Simulation summary

When the 119Sn Mössbauer spectrum of PdCuSn4 in I4/mcm is calculated with r2SCAN meta-GGA, the isomer shift (IS) at the Sn site relative to CaSnO3 or SnO2 is 2.43 mm/s, the quadrupolar splitting for Sn is 0.25 mm/s, the EFG tensor eigenvalue V_zz for Sn is -2.68 ×10²¹ V/m² and the asymmetry parameter of the electric field gradient at Sn is 0.93.

We ran r²SCAN+rVV10 on the 119Sn Mössbauer spectrum of K2SrSnTe4 in I-42m and found that its isomer shift (IS) at the Sn site relative to CaSnO3 or SnO2 is 1.78 mm/s, its quadrupolar splitting for Sn is 0.02 mm/s, its EFG tensor eigenvalue V_zz for Sn is -0.20 ×10²¹ V/m² and its asymmetry parameter of the electric field gradient at Sn is 0.00.

When the 119Sn Mössbauer spectrum of Ba4SnGe in C2/c is calculated with r2SCAN meta-GGA, the isomer shift (IS) at the Sn site relative to CaSnO3 or SnO2 is 1.97 mm/s, the quadrupolar splitting for Sn is -1.23 mm/s, the EFG tensor eigenvalue V_zz for Sn is 14.6 ×10²¹ V/m² and the asymmetry parameter of the electric field gradient at Sn is 0.30.

When the 119Sn Mössbauer spectrum of Zr5FeSn3 in P63/mcm is calculated with r2SCAN meta-GGA, the isomer shift (IS) at the Sn site relative to CaSnO3 or SnO2 is 1.71 mm/s, the quadrupolar splitting for Sn is 0.90 mm/s, the EFG tensor eigenvalue V_zz for Sn is -10.1 ×10²¹ V/m² and the asymmetry parameter of the electric field gradient at Sn is 0.68.

We ran r2SCAN meta-GGA on the 119Sn Mössbauer spectrum of Zr5AlSn3 in P63/mcm and found that its isomer shift (IS) at the Sn site relative to CaSnO3 or SnO2 is 1.69 mm/s, its quadrupolar splitting for Sn is 0.79 mm/s, its EFG tensor eigenvalue V_zz for Sn is -9.17 ×10²¹ V/m² and its asymmetry parameter of the electric field gradient at Sn is 0.52.

We ran r2SCAN meta-GGA on the 119Sn Mössbauer spectrum of CaMgSnO4 in Imma and found that its isomer shift (IS) at the Sn site relative to CaSnO3 or SnO2 is 0.22 mm/s, its quadrupolar splitting for Sn is 1.11 mm/s, its EFG tensor eigenvalue V_zz for Sn is -12.5 ×10²¹ V/m² and its asymmetry parameter of the electric field gradient at Sn is 0.64.

When the 119Sn Mössbauer spectrum of Hf6Sn2B in P-62m is calculated with r2SCAN meta-GGA, the isomer shift (IS) at the Sn site relative to CaSnO3 or SnO2 is 1.64 mm/s, the quadrupolar splitting for Sn is -0.78 mm/s, the EFG tensor eigenvalue V_zz for Sn is 9.43 ×10²¹ V/m² and the asymmetry parameter of the electric field gradient at Sn is 0.00.